Computed values

CuAgIn$_{2}$S$_{3}$Te (Cm, #8) by rMS-RPBEl (remark: doubtful: it includes the strain energy of another functional's geometry) => enthalpy of formation -0.30 eV/atom
BaGe$_{3}$Te$_{4}$ (Pm, #6) by MACE-MPA-0 (machine-learned potential) => enthalpy of formation -0.47 eV/atom
CuS$_{2}$C$_{2}$O$_{6}$F$_{6}$ (P$\bar{1}$, #2) by DFT (LDA) (remark: doubtful) => enthalpy of formation -1.54 eV/atom
ScSe5 (Cmcm) by rev-vdW-DF2 => enthalpy of formation -0.63 eV/atom
Ta2MoWCo8 (P-4m2) by SevenNet-0 (machine-learned potential) => enthalpy of formation -0.20 eV/atom
Hf$_{2}$N$_{2}$Se (P6$_{3}$/mmc, #194) by SevenNet-0+D3(BJ) (machine-learned potential) => enthalpy of formation -1.82 eV/atom
RhSi$_{2}$ (Fm$\bar{3}$m, #225) by DFT-PBEsol => enthalpy of formation -0.57 eV/atom
LaZnPS (R$\bar{3}$m, #166) by BEEF-vdW => enthalpy of formation -1.23 eV/atom
TaTiSe$_{4}$ (P2/m, #10) by rev-vdW-DF2 => enthalpy of formation -0.98 eV/atom
NiGe2 (I4/mmm) by DFT-r2SCAN => enthalpy of formation 0.27 eV/atom
BiSb3P4S4 (P1) by vdW-DF2 => enthalpy of formation -0.13 eV/atom
Mg$_{2}$In$_{6}$N (Fm$\bar{3}$m, #225) by DFT-PBEsol => enthalpy of formation 0.16 eV/atom
Fe$_{3}$Ni$_{2}$ (P$\bar{3}$m1, #164) by PET-OMat-S (machine-learned potential) => enthalpy of formation 0.29 eV/atom
Co$_{2}$Ag$_{2}$Cu (I4mm, #107) by PET-OMat-S (machine-learned potential) => enthalpy of formation 0.17 eV/atom
Hf$_{2}$FeCo$_{3}$ (P6$_{3}$/mmc, #194) by DFT-HSE06 (remark: doubtful: it includes the strain energy of another functional's geometry) => enthalpy of formation -0.23 eV/atom
Sc$_{2}$NiAl$_{4}$Ge$_{2}$ (I4/mmm, #139) by DFT-r2SCAN => enthalpy of formation -0.63 eV/atom
SrSbAsO$_{6}$ (P$\bar{3}$1m, #162) by OFR2 => enthalpy of formation -1.86 eV/atom
Sc$_{5}$Ga$_{2}$C$_{3}$ (R$\bar{3}$m, #166) by MACE-MPA-0 (machine-learned potential) => enthalpy of formation -0.55 eV/atom
Ba$_{4}$PtOI$_{2}$ (P2/m, #10) by DFT-HSE06 (remark: doubtful: it includes the strain energy of another functional's geometry) => enthalpy of formation -1.63 eV/atom
IrPtNi$_{3}$Al$_{5}$ (P4mm, #99) by DFT (LDA) (remark: doubtful: it includes the strain energy of another functional's geometry) => enthalpy of formation -0.83 eV/atom
InGa3Sb2As2 (P3m1) by SG4 => enthalpy of formation -0.08 eV/atom
Y$_{2}$Sb$_{2}$Te$_{3}$ (R$\bar{3}$m, #166) by DFT-HSE06 (remark: doubtful: it includes the strain energy of another functional's geometry) => enthalpy of formation -0.31 eV/atom
TiZrBi (P4/nmm) by DFT-r2SCAN => enthalpy of formation -0.20 eV/atom
inverse perovskite Ca$_{3}$SnO by DFT-HSE06 => enthalpy of formation -1.68 eV/atom
TiVF$_{6}$ (I4/mmm, #139) by DFT-PBEsol => enthalpy of formation -3.15 eV/atom
AuAgCo$_{6}$In$_{4}$ (P3m1, #156) by DFT-PBEsol => enthalpy of formation 0.23 eV/atom
V$_{2}$FeGa (Ama2, #40) by RPA@r²SCAN => enthalpy of formation -0.24 eV/atom
Fe4Co5 (I4/mmm) by DFT-HSE06 => enthalpy of formation -0.34 eV/atom
Mg$_{2}$AgF$_{5}$ (Cmcm, #63) by DFT-PBEsol => enthalpy of formation -2.82 eV/atom
Pb$_{2}$HfTiO$_{6}$ (P4/mmm, #123) by rSCAN => enthalpy of formation -2.71 eV/atom
Pd$_{2}$Al (P6$_{3}$/mmc, #194) by DFT-r2SCAN => enthalpy of formation -0.78 eV/atom
Mo$_{2}$N (dimolybdenum nitride) (P$\bar{3}$1m, #162) by DFT (LDA) (remark: doubtful: it includes the strain energy of another functional's geometry) => enthalpy of formation -0.57 eV/atom; vs expt.: Mo2N (phase not stated): formation enthalpy -19.5 kcal/mol (298.15 K, combustion calorimetry)